Calculated properties

Within r²SCAN+rVV10//rev-vdW-DF2, the elementary step MoOCl₄* → MoCl₄* + O* on CH₃-covered Mo(110) with 7.1 preadsorbed CH₃ per nm² (surface cell area 1.12 nm²) (remark: the same calculation in rev-vdW-DF2 missed its lab check on clean surfaces' barriers; the barrier may be too high, as the path starts above the reactants' lowest state; the layer rearranges into a higher form than its reference, and a lower one may exist) is found to have a saddle-point energy with respect to the gaseous reactant of -2.84 eV and a coverage-induced shift of the transition-state energy from its clean-surface value, both relative to the gas phase of 3.78 eV. Within rev-vdW-DF2, the reaction Ru(PhEt)(chd)* → Ru(cyclo[CH2CHCHCHCHCH])(PhEt)* + H* on Ru(0001) precovered with 5.0 O per nm² (1.59 nm² cell, PhEt: ethylbenzene, chd: 1,3-cyclohexadiene) (remark: this method missed its lab check on clean surfaces' barriers; any barrier to entering the layer is left out) is found to have a saddle-point energy with respect to the gaseous reactant of -0.37 eV.